Computed values

We ran HSE06 on r²SCAN geometries on an O atom (bonded to 3 In; 3.41 Å from the defect) at an O vacancy holding one H (charge +1; as H on metal; the missing O was bonded to 3 In; nearest metals In at 1.9 Å, In at 2.3 Å, In at 2.4 Å, In at 3.4 Å and In at 4.0 Å) in glassy In2O3 (remark: such values missed their lab check; a learned potential made the glass) and found that its C_Q (e²qQ/h) of ¹⁷O is 5.21 MHz.

When the CO⁺ + Mn + 2e⁻ fragmentation channel of gas-phase Mn(CO) under electron ionization is calculated with r²SCAN-D4//ωB97X-D3(BJ) (remark: not checked against measurements), the E_th (thermochemical, 0 K) is 13.84 eV.

When an ordered monolayer of the thiol C11H24S (R-SH → RS* + H*, R = undecyl, H* on a surface anion) on adsorbate-free monoclinic WO3(001) surface is calculated with optB88-vdW on rev-vdW-DF2 geometries (remark: this kind of calculation missed its lab check; at one density or more, protons moved, so the layer isn't quite the equation's product), the grafting density σ with the lower energy per molecule (tested at 1.84 and 3.69) is 3.69 molecules/nm².

When MoO2Cl2* → MoOCl2* + O* on Si-terminated tetragonal MoSi2(112) with 16.9 preadsorbed Si atoms/nm² (1.24 nm² cell) is calculated with harmonic transition-state theory on r²SCAN+rVV10//rev-vdW-DF2 (remark: the same calculation in rev-vdW-DF2 missed its lab check on clean surfaces' barriers; the layer has a lower arrangement that the search missed; the saddle has no imaginary mode on a rigid slab; the surface itself rearranges; counts from the reactant's rearranged layer; the top may be too high, as its layer is in a higher form than the reactant's; the saddle is mainly another motion than the bond's breaking; may be too fast, as any rise to the separated fragments isn't counted; further bonds break past the saddle), the reactive sticking coefficient at 300 °C (log10) is 0.0.

We ran r²SCAN with HSE06 band edges on interstitial C in cubic BAs (space group F-43m) (with the pure elements as reservoirs) (remark: a lower state may be missing; not checked against measurements) and found that its defect formation enthalpy with the Fermi energy at midgap is 5.59 eV and its q minimizing the formation energy E_f(q) at E_F = E_g/2 above the VBM is 0.00 e.

When the As + Pd system (two neutral atoms in free space) (lowest electronic state found, classical scattering by the repulsive part of the potential, by centre-of-mass energy) is calculated with scalar-relativistic r²SCAN (remark: not checked against measurements), the diffusion cross-section Q⁽¹⁾ at E = 100 eV is 4.38 Å², the diffusion cross-section Q⁽¹⁾ at E = 300 eV is 2.87 Å², the diffusion cross-section Q⁽¹⁾ at E = 1000 eV is 1.57 Å² and the diffusion cross-section Q⁽¹⁾ at E = 3000 eV is 0.832 Å².

When the bond-breaking step that turns adsorbed CH3CHO into adsorbed CH3CO plus hydrogen adatom on Al/Rh-terminated RhAl(110) is calculated with rev-vdW-DF2 (remark: not checked against measurements), the reaction energy with each species adsorbed separately is -0.46 eV.

We ran harmonic transition-state theory on optB88-vdW//rev-vdW-DF2 on the decomposition SiH2F* → SiHF* + H* over Ni-terminated δ-Ni2Si(100), indexed with b < a < c (remark: the same calculation in rev-vdW-DF2 missed its lab check on barriers) and found that its log₁₀ of the forward rate constant k_f (s⁻¹) at 200 °C is 10.2, its log₁₀ of the forward rate constant k_f (s⁻¹) at 300 °C is 10.8, its log₁₀ of the forward rate constant k_f (s⁻¹) at 400 °C is 11.3 and its log10 of the site-normalized backward rate constant in s⁻¹ at unit coverages, 300 °C is 12.9.

When the gas-phase dissociation Si(OH)(OEt)3 → Si(OH)(OEt)2 + OEt is calculated with PBE0-D3(BJ)//ωB97X-D3(BJ) (remark: not checked against measurements; a structure keeps a stray imaginary mode), the D_0 is 5.00 eV.

When Ti at an interstitial site in wurtzite gallium nitride (charge +1, spin 3/2, about C3v symmetry, nucleus: Ga with 4 N at 1.84 to 2.05 Å and 1 Ti at 2.34 Å, 2.34 Å from the atom with the most spin, mean of 3 alike) is calculated with r²SCAN on HSE06 geometries (remark: the ground state is unsure; the isotropic part lacks core polarization; in a test radical the isotropic part was over 25% off the all-electron value), the A_iso(⁶⁹Ga) is 67.2 MHz and the dipolar hyperfine coupling T(⁶⁹Ga) (A∥ = A_iso + 2T) is 6.37 MHz.

When the reaction Mo((CH3)3CNH)(NH2)* → Mo(NH2)* + (CH3)3CNH* on Mo/N-terminated β-Mo2N(001) is calculated with harmonic transition-state theory on r²SCAN+rVV10//rev-vdW-DF2 (remark: the same calculation in rev-vdW-DF2 missed its lab check on barriers), the log10 of the site-normalized backward rate constant in s⁻¹ at unit coverages, 300 °C is 11.2.

When a Ga atom (bonded to 5 O at 1.91 to 1.96 Å) in a-In-Ga-O (cation ratio In:Ga = 1:2) (defect-free, quenched sample 2) is calculated with HSE06 on r²SCAN geometries (remark: such values missed their lab check; a learned potential made the glass), the gallium-71 quadrupolar coupling C_Q is 16.2 MHz.